Calculated properties

formula & space group & method & remark & result & observed \\
\hline
LiV3(BO3)2(CO3)2 & No. 2 & r2SCAN & - & largest atomic moment 1.61 μB; magnetisation 0.39 T; lead of parallel spins over the best other order 5 meV per magnetic atom & - \\
MnZnSb & No. 160 & r2SCAN & - & largest atomic moment 3.87 μB; magnetisation 0.00 T; size of the spin polarisation at Fermi level 0.0 %; lead of parallel spins over the best other order -88.7 meV per magnetic atom & - \\
RbPuO4 & No. 47 & r2SCAN & - & largest atomic moment 1.08 μB; magnetisation 0.00 T; size of the spin polarisation at Fermi level 38 % & - \\
GdNiCuZnGa2 & No. 63 & r2SCAN+rVV10 & the magnetic order is undecided & largest atomic moment 7.10 μB; magnetisation 0.90 T; size of the spin polarisation at Fermi level 1 %; lead of parallel spins over the best other order 0.8 meV per magnetic atom & - \\
RbFeO3 & No. 194 & r2SCAN+U & - & largest atomic moment 2.65 μB; magnetisation 0.00 T; lead of parallel spins over the best other order -153.3 meV per magnetic atom & - \\
TlCu3O4 & No. 225 & r2SCAN+rVV10 & - & largest atomic moment 0.46 μB; magnetisation 0.00 T; size of the spin polarisation at Fermi level 83 %; lead of parallel spins over the best other order -30 meV per magnetic atom & - \\
CuFe3O6 & No. 148 & r2SCAN & - & largest atomic moment 3.70 μB; magnetisation 0.36 T; lead of parallel spins over the best other order -214 meV per magnetic atom & - \\
KOsO3 & No. 148 & r2SCAN & - & largest atomic moment 1.15 μB; magnetisation 0.00 T & - \\
Ba2Mn3P2O2 & No. 139 & r2SCAN & - & largest atomic moment 3.87 μB; magnetisation 0.00 T; size of the spin polarisation at Fermi level 0.0 %; lead of parallel spins over the best other order -336 meV per magnetic atom & - \\
CsRbMnF6 & F-43m & r2SCAN+U & the magnetic order is undecided & largest atomic moment 2.50 μB; magnetisation 0.21 T; lead of parallel spins over the best other order 0.0 meV per magnetic atom & - \\
NiGa3S6 & P1 & r2SCAN & - & largest atomic moment 1.44 μB; magnetisation 0.00 T; lead of parallel spins over the best other order -52 meV per magnetic atom & - \\
Ba4Fe4O11 & Amm2 & r2SCAN+U & - & largest atomic moment 3.78 μB; magnetisation 0.00 T; lead of parallel spins over the best other order -81 meV per magnetic atom & - \\
NiFe2O4 & No. 5 & r2SCAN+U & - & largest atomic moment 3.96 μB; magnetisation 0.25 T; lead of parallel spins over the best other order -114 meV per magnetic atom & NiFe2O4 (inverse spinel, Fd-3m): ordered moment = 4.73 μB (for Fe, octahedral B site, neutron diffraction); NiFe2O4 (trevorite, Fd-3m): saturation magnetisation = 0.339 T \\
K5Ag3F12 & P-1 & r2SCAN & - & largest atomic moment 0.93 μB; magnetisation 0.00 T & - \\
ThCo2Si2 & No. 139 & PBE & - & largest atomic moment 0.55 μB; magnetisation 0.16 T; size of the spin polarisation at Fermi level 33 %; lead of parallel spins over the best other order 9 meV per magnetic atom & - \\
SrFe(SO4)2 & P-1 & r2SCAN+U & the magnetic order is undecided & largest atomic moment 3.48 μB; magnetisation 0.00 T; lead of parallel spins over the best other order 0.0 meV per magnetic atom & - \\